Calculated properties

r²SCAN ΔSCF on r²SCAN+rVV10 geometries run on α-cristobalite SiO2(101) with 4.9 single silanols per nm², N atom (in C12H29HfN3; bonded to 2 C and Hf; N-C 1.46 Å, N-Hf 2.02 Å; one of 2 alike) of the adsorbed product of the step O-Hf(NEt2)3* + H → O-Hf(NEt2)2(NEtCHMe)* + H2 (earlier: Hf(NEt2)4 binds at O-H and loses NEt2 as HNEt2), coverage 0.61 per nm² (remark: its lab check passed, but had no case like this; the product may have lower forms) finished: N 1s XPS peak position on a binding-energy scale zeroed at the adsorbate-free surface's vacuum level and calibrated with one measured line = 402.63 eV
r²SCAN ΔSCF on r²SCAN+rVV10 geometries run on AlN(0001) with 75% NH2 and 25% NH3 on the top-layer Al sites (remark: its lab check passed, but had no case like this; the slab has an unscreened polarization field) finished: interior N 1s BE (depth ≈ 6 Å, vs. E_vac, one-point calibration to experiment) = 400.70 eV
HSE06 ΔSCF on r²SCAN+rVV10 geometries run on silicon (100) surface in the 2×1 reconstruction with one hydrogen atom bonded to each dimer atom, N atom (in C6H18N3Sn; bonded to 2 C and Sn; one of 3 alike) of reacted Sn(NMe2)4 (split into C6H18N3Sn (on Si) and C2H6N (on Si)), areal coverage of 0.85 per square nanometer (remark: its lab check passed, but had no case like this; other products may be lower) finished: N 1s XPS peak position on a binding-energy scale zeroed at the adsorbate-free surface's vacuum level and calibrated with one measured line = 402.32 eV
r²SCAN ΔSCF on r²SCAN+rVV10 geometries run on amorphous Si3N4 slab terminated by NH2 (4.3 nm⁻²) and NH (4.3 nm⁻²), N atom (bonded to 2 C, and to Si of the surface) of intact adsorbed pyridine, areal coverage of 0.86 per square nanometer (remark: its lab check passed, but had no case like this; one small patch, and a learned potential made the glass; the surface is metastable, as it has a lower form; less sure, as electrons probably drifted into a level that the hole pulls down) finished: N 1s XPS peak position on a binding-energy scale zeroed at the adsorbate-free surface's vacuum level and calibrated with one measured line = 404.14 eV, N 1s binding energy shift relative to the substrate peak = 3.12 eV, final-state (screening) contribution to the N 1s binding energy shift from the substrate line = 0.25 eV
r²SCAN ΔSCF on r²SCAN+rVV10 geometries run on Ru(0001) surface with a 1/4 ML p(2×2) oxygen adlayer in hcp hollow sites, N atom (bonded to 2 C and Si, and to Ru of the surface) of intact adsorbed SiH3(NMe2), areal coverage of 0.99 per square nanometer (remark: its lab check passed, but had no case like this; at best metastable, as a reacted form is lower) finished: binding energy of the N 1s photoemission line (zero at the Fermi level, calibrated using one measured line) = 399.07 eV
PBEsol ΔSCF on r²SCAN+rVV10 geometries run on bare amorphous InGaZnO4, N atom (bonded to 2 C and Hf) of intact adsorbed Hf(NMe2)4, coverage 0.86 per nm² (remark: its lab check passed, but had no case like this; one small patch, and a learned potential made the glass; partly dissociated, with a bond stretched by over 18%) finished: N 1s XPS peak position on a binding-energy scale zeroed at the adsorbate-free surface's vacuum level and calibrated with one measured line = 403.76 eV
RPBE ΔSCF on r²SCAN+rVV10 geometries run on bare (110)-oriented molybdenum surface, N atom (bonded to H and 2 C, and to Mo of the surface) of intact adsorbed pyrrole, areal coverage of 0.89 per square nanometer (remark: its lab check passed, but had no case like this) finished: binding energy of the N 1s photoemission line (zero at the Fermi level, calibrated using one measured line) = 399.81 eV
HSE06 ΔSCF on r²SCAN+rVV10 geometries run on hydroxylated monoclinic HfO2 (-111) facet with 2.3 terminal OH and 2.3 μ-OH groups per nm², N atom (in C6H17HfN2; bonded to 2 C and Hf, and to Hf of the surface) of the adsorbed product of the step O-Hf(NEtMe)3* → O-HfH(NEtMe)2* + MeN=CHMe (earlier: Hf(NEtMe)4 binds at O-H and loses NEtMe as HNEtMe), areal coverage of 0.76 per square nanometer (remark: its lab check passed, but had no case like this; the product may have lower forms) finished: N 1s XPS peak position on a binding-energy scale zeroed at the adsorbate-free surface's vacuum level and calibrated with one measured line = 403.08 eV
PBEsol ΔSCF on r²SCAN+rVV10 geometries run on pristine TiN (100) facet, surface N atom (bonded to 5 Ti, and to Si of the adsorbate; level with the adsorbate-free surface's top heavy atom) beside intact adsorbed SiH3(NiPr2), areal coverage of 0.86 per square nanometer (remark: its lab check passed, but had no case like this) finished: binding energy of the N 1s photoemission line (zero at the Fermi level, calibrated using one measured line) = 397.60 eV, N 1s binding energy shift relative to the substrate peak = 0.17 eV